compound; symmetry; system; method; remark; result
LiNiO2; P21/c; -; DFT (r2SCAN); -; "energy to give off O2 3.26 eV per molecule; mass that the first step gives off as O2 4.1 %"
rutile RhO2; -; -; DFT (r2SCAN); -; "energy to give off O2 2.53 eV per molecule; mass that the first step gives off as O2 5.9 %"
orthorhombic Cu1 K1 O2; Cmcm, no. 63; -; DFT (r2SCAN); -; "energy to give off O2 2.72 eV per molecule; mass that the first step gives off as O2 4.8 %"
Sr3ZnPtO6; R-3c; -; DFT (r2SCAN); -; "energy to give off O2 3.45 eV per molecule; mass that the first step gives off as O2 2.7 %"
LiNbO3-type PbZnO3; -; -; DFT (r2SCAN); the crystal is unstable; energy to give off O2 0.34 eV per molecule
2H-BaNiO3; P63/mmc; -; DFT (r2SCAN); -; "energy to give off O2 3.08 eV per molecule; mass that the first step gives off as O2 6.6 %"
monoclinic CmBO3; P21/m, no. 11; species: O2; DFT (r2SCAN); -; "energy to give off O2 9.21 eV per molecule; mass that the first step gives off as O2 9.8 %"
perovskite CaPbO3; -; -; DFT (r2SCAN); the crystal is unstable; energy to give off O2 0.61 eV per molecule